DFT results

orthorhombic CoIrAg14 (space group Cmmm, no. 65) by LDA → net magnetic moment μ 0.1 μB/atom
trigonal NiCu5Al4 (space group P3m1, no. 156) by HSE06 → net magnetic moment μ 0.1 μB/atom